Computed values

compound; space group; system; theory; result
orthorhombic VCaO3; -; pressure: 2 GPa; r2SCAN; "longest distance from Ca to its first shell of neighbours 2.611 Å; change in volume -1.000 %"
Pb2CaTe3; Immm; +1% uniaxial strain parallel to [010]; r2SCAN; "longest distance from Ca to its first shell of neighbours 3.279 Å; mean transverse strain -0.083 %"
YCa3; Cmmm; pressure: 6 GPa; r2SCAN; "longest distance from Ca to its first shell of neighbours 4.112 Å; change in volume -18.89 %"
CaN6; Fddd; -3.6% biaxial strain in the (100) plane; HSE06; "longest distance from Ca to its first shell of neighbours 2.614 Å; strain normal to the (100) plane 2.758 %"